DFT results

When pseudobrookite MgTi₂O₅ ((010) biaxial strain, ε = +1.6%) is calculated with GFN1-xTB (tight binding) (remark: doubtful), the electron effective mass is 2.36 m_e.
When WMoSe₃Te in P3̄m1 is calculated with LDA, the calculated smallest direct gap is 1.093 eV.